Simulation summary

Si(100)-(2×1) with the dangling bond of every dimer atom saturated by one Cl, surface Si atom (bonded to 2 Si, and to 2 O of the adsorbate; 1.1 Å below the adsorbate-free surface's top heavy atom) beside intact adsorbed RuO4, surface coverage 0.85 nm⁻² by r2SCAN+rVV10 (remark: at best metastable, as a reacted form is lower; a bond of the surface opens) => minimum bond distance r_min(Si–Si) 2.38 Å, longest Si-Si bond distance 2.44 Å, shortest Si–O bond length to the adsorbate 1.69 Å, maximum Si–O bond distance to the adsorbate 1.70 Å